DFT results

crystal & symmetry & case & theory & remark & result \\
\hline
Rh$_{3}$Hf$_{2}$Y & P4/mmm & (101) facet, 9.2 Å thick film & HSE & doubtful: it includes the strain energy of another functional's geometry & surface energy 1.9 J/m2 \\
Mo$_{2}$HfO$_{8}$ & P$\bar{3}$m1 & - & HSE & doubtful: it includes the strain energy of another functional's geometry & formation energy -2.4 eV/atom \\
ZnCdLa$_{2}$Sb$_{2}$O$_{2}$ & P$\bar{4}$m2 & - & HSE12s & - & calculated band gap 1.0 eV \\
AgAl8 & I4/mmm & (110) surface, 12.1 Å film & r²SCAN & - & mean distance to the nearest neighbour 2.823 Å; distance between the film's outermost nuclei 10.19 Å; shortest distance between two atoms 2.810 Å \\